DFT results

formula; space group; case; method; remark; surface energy [J/m2]
MoGeSi; I4mm; (110) surface, 9.1 Å film; WC; doubtful: it includes the strain energy of another functional's geometry; 2.12
Ru2Pt; Immm; (001) surface, 12.2 Å film; PBE; doubtful: it includes the strain energy of another functional's geometry; 3.23